DFT results

α-cristobalite SiO2(101) with 4.9 single silanols per nm², band of the O-H stretch of OH bonded to In (one mode per cell) at the reacting site after the step In-O-H* + HfCl4 → In-O-HfCl3* + HCl (earlier: InMe3 binds at O-H and loses Me as CH4, then H2O replaces the grafted group's Me with OH, releasing CH4 (twice)), 1.6 nm² cell; PBEsol (remark: not checked against measurements; another conformer than in r2SCAN+rVV10; the product may have lower forms); surface-normal component of the infrared intensity per cell 15 km/mol